With ωB97X-D3(BJ), we obtain for the gas-phase insertion ZrCl4 + SiCl2 → Zr(SiCl3)Cl3 (remark: the bond is only partly broken in the product) a charge on the zirconium centre in the product by Hirshfeld partitioning of 0.50 e and a charge on the silicon centre in the product by Hirshfeld partitioning of 0.20 e.